At the LDA level, Sr2TiSnO6 (Fm-3m) (remark: doubtful: it includes the strain energy of another functional's geometry) shows a mixing energy relative to SrTiO$_3$ and SrSnO$_3$ in the Pm-3m structure of -2.498 meV per atom.